We ran GGA-PBEsol on Fr2K2OI2 in I4/mmm, tetragonal (remark: doubtful) and found that its mean clamped-ion dielectric constant is 3.341 and its n∞ (orientational average) is 1.828.
When BeZnSi2P4 in I-4, tetragonal is calculated with WC (remark: doubtful), the electron effective mass m* is 0.30 m_0.
When Al4PAs2Sb in Pmm2, orthorhombic is calculated with r²SCAN, the ΔHf is -0.54 eV/atom.
We ran r²SCAN on tetragonal BaO2 in I4/mmm, tetragonal and found that its mean clamped-ion dielectric constant is 3.357, its n∞ (orientational average) is 1.832 and its Δn (ne − no) is 0.069. In the lab, it shows a refractive index of 1.85 (at 589 nm, greatest principal value).
We ran GGA-PBEsol on the Ca-Al compound Ca3Al in Pm-3m, cubic and found that its V/N is 30.7 Å3/atom.
When Li2Hg2PSb in R3m, rhombohedral is calculated with SevenNet-0 (machine-learned potential) (remark: doubtful: it relaxed to a cell whose proportions differ from the given one's by over 8%), the V/N is 22.8 Å3/atom.
When Zn2C (zinc carbide) in P63/mmc, hexagonal is calculated with PET-MAD-S 1.6 (machine-learned potential) (remark: without LO-TO splitting), the top zone-centre optical mode is 458 cm⁻¹.
When YScIn2N4 (yttrium scandium indium nitride) in P4mm, tetragonal is calculated with TASK, the hole effective mass (harmonic mean over directions) is 0.728 m_0.
When ordered Cd0.75Hg0.25Te in R3m, rhombohedral (+1.5% uniaxial strain along [1-100]) is calculated with evGW0@r²SCAN, the computed band gap is 0.94 eV. Experiment gives Cd0.75Hg0.25Te (alloy, F-43m) an optical gap of 1.03 eV (film, electrodeposited, annealed at 300 C, optical absorption).
When Al2InGa2As5 (aluminum indium gallium arsenide) in Cm, monoclinic is calculated with r²SCAN, the electron effective mass m* is 0.08 m_0.
We ran HSE on MoNi3 in R-3m (remark: doubtful: the cell isn't fully relaxed) and found that its near-Fermi-level density of states (DOS, window half-width ≈ 0.2 eV) is 0.589 states/eV per atom, its spin polarisation of the electronic states near the Fermi level is -25.19 % and its largest atomic spin magnetic moment is 0.942 μ_B.
When Sc2In2Al3N7 in R3m is calculated with GGA-PBEsol (remark: doubtful), the κph ∥ c at 300 K is 6.839 W m⁻¹ K⁻¹.